Within DFT (LDA), orthorhombic In2Se (Fmm2, orthorhombic) (6 GPa) is found to have a density of states within about 0.2 eV of the Fermi level of 0.289 states/eV per atom and a mean Fermi velocity of 10.95 10⁵ m/s.